Computed values

Task: estimate the vdW-DF-cx result for Ge6SiC5 in Cm (under 12 GPa pressure).
Answer: density of states within about 0.4 eV of the Fermi level 0.173 states/eV per atom

Q: What does SevenNet-0 (machine-learned potential) give for TiZrMn2O6 in R3 (remark: not the ground state)?
A: The volume is 11.9 Å³ per atom.